Compound; Symmetry; System; Theory; Result
In3S6Sc; R3; -; AMSET without the carriers' screening of phonons (r2SCAN's bands fitted to HSE06's, with spin-orbit coupling); "μ_h (AMSET, 900 K) 2 cm²/Vs; AMSET-calculated p-type power factor maximized over carrier concentration at 900 K 8.2 μW/(cm K²); AMSET-predicted Seebeck coefficient α at n_h = 10¹⁹ cm⁻³ and T = 900 K 579 uV/K; p-type zT_max at 900 K for an assumed κ_lat 0.59; hole mobility μ_h at 900 K along the second-highest-mobility axis (AMSET) 2 cm²/Vs; inverse hole lifetime due to polar phonons in the impurity-free crystal at 900 K 479.1 per ps"
HgMgP4Si2; I-4; temperature: 900, carriers: holes, doping: 19; AMSET, without screening, in r2SCAN with spin-orbit coupling; "μ_h (AMSET, 900 K) 7 cm²/Vs; AMSET-predicted Seebeck coefficient α at n_h = 10¹⁹ cm⁻³ and T = 900 K 589 uV/K; AMSET-calculated p-type power factor maximized over carrier concentration at 900 K 27.0 μW/(cm K²)"
chalcopyrite zinc silicon arsenide; -; -; AMSET without the carriers' screening of phonons (r2SCAN's bands fitted to HSE06's, with spin-orbit coupling); "μ_h (AMSET, 900 K) 71 cm²/Vs; AMSET-predicted Seebeck coefficient α at n_h = 10¹⁹ cm⁻³ and T = 900 K 439 uV/K; hole mobility μ_h at 900 K along the second-highest-mobility axis (AMSET) 68 cm²/Vs; inverse hole lifetime due to polar phonons in the impurity-free crystal at 900 K 43.3 per ps; ratio of POP to total scattering rate for holes in the pristine crystal at T = 900 K 84 %; AMSET electrical conductivity at 900 K for a hole concentration of 10¹⁹ cm⁻³ 82 S/cm"